When Mg5Rh2Pt4Sn (P4/mmm) is calculated with DFT-PBEsol, the bulk modulus is 136 GPa.

When TiNbMoAl3Si3 (Fdd2) is calculated with DFT (r2SCAN), the bulk modulus is 157 GPa.

When Cs3Co2NbN4 (P-1) is calculated with DFT (r2SCAN), the bulk modulus is 40 GPa.

When Ra5Hg3Sb (I4/mmm) is calculated with r²SCAN+D4, the bulk modulus is 22 GPa.

We ran DFT (r2SCAN) on Sc5O3N3 (Cmcm) and found that its bulk modulus is 192 GPa.

When Rh2SnAs (Pmn21) is calculated with r²SCAN+rVV10, the bulk modulus is 166 GPa.

When Ra2GeO4 (Pbam) is calculated with DFT (r2SCAN), the bulk modulus is 66 GPa.

We ran DFT (r2SCAN) on CaHf2N2 (R-3m) and found that its bulk modulus is 153 GPa.